| Formula | Space group | Method | Result |
|---|---|---|---|
| cesium copper telluride CsCuTe | P6₃/mmc | r2SCAN+rVV10 | mass per unit volume 5.47 g/cm3; formation energy ΔEcp relative to the most competing phases 44 meV per atom; cohesive energy per atom 3.16 eV/atom |
| β-tin monosulfide | - | derived from a calculation of masses (PBEsol's bands fitted to HSE06's, without spin-orbit coupling) | HSE06 limited electron DOS mass 0.37 mₑ |